amorphous HfO$_{2}$ film surface with an areal OH density of 6.7/nm², reaction O-H* + B2H6 → O-B2H5* + H2, 1.19 nm² cell, gas at 10 Pa by transition-state theory on optB88-vdW//r²SCAN+rVV10 (remark: r2SCAN+rVV10 missed its lab check on sticking probabilities; a lower path may exist; one patch of a glass that a learned potential made; other bonds change too) → E$_{a}$(from adsorbed state, 250 °C) in the Arrhenius rate law 0.68 eV, log10(k/s⁻¹) from the adsorbed state at 250 °C 4.3, log10 of the reverse rate constant in s⁻¹ at 250 °C 1.5, lg of the reactive collision probability at the surface at 250 °C -6.1